DFT results

Compound  Symmetry  Method  Electronic permittivity  Ionic permittivity  Refractive index  Birefringence  Reflectance below the gap  Electronic polarisability [Å³ per formula unit]
Zn2Mn3O8  C2/m  r2SCAN+U and HSE06  5.65  8.36  2.38  0.432  0.166  19.3
Sm(HCO<sub>2</sub>)<sub>3</sub>  R3m  DFT (r2SCAN)  2.95  3.95  1.72  0.015  0.070  12.0